Crystal, Theory, Remark, Result
gaseous PbH4, PBE0-D3(BJ), -, "R(Pb-H), central atom-ligand 1.747 Å; intrinsic atomic orbital charge on the central Pb 0.43 e; net atomic charge of the central lead atom by Bader partitioning 0.98 e"
the gas-phase reaction Mo(NtBu)2(OH)2 → Mo(NtBu)2(OH) + OH, a collision-limit estimate on r²SCAN-D4//PBE0-D3(BJ), not checked against measurements, log10 of the upper-bound first-order rate constant (s⁻¹) in the high-pressure limit at 200 °C -28.6; log10 of the upper-bound first-order rate constant (s⁻¹) in the high-pressure limit at 300 °C -20.3; log10 of the upper-bound first-order rate constant (s⁻¹) in the high-pressure limit at 400 °C -14.5